Calculated properties

According to DFT (r2SCAN), the thorium tungsten nitride Th₃W₄N₁₂ in Im3̄ has a calculated density of 10.76 g/cm3, an energy relative to the most stable decomposition products of 103 meV atom⁻¹, an E_coh of 6.65 eV/atom and a density of states at the Fermi energy of 0.07 per eV per atom.